Simulation summary

We ran rev-vdW-DF2 on Lu2PdAg (P4/mmm) and found that its formation energy is -0.63 eV per atom.
When CsNaZnO2 (C2/c) is calculated with DFT-PBEsol, the formation energy is -1.37 eV per atom.